DFT results

[MACE-MPA-0 (machine-learned potential)] Cd2In2O5 [R3m]: bulk modulus = 117 GPa
[DFT-PBEsol] orthorhombic Al2NiCo [No. 26]: bulk modulus = 164 GPa
[PET-OMat-S (machine-learned potential)] hexagonal Al2Pt4TiY [No. 187]: bulk modulus = 144 GPa
[DFT-HSE06] SrPb2SnO [P4/mmm]: bulk modulus = 55 GPa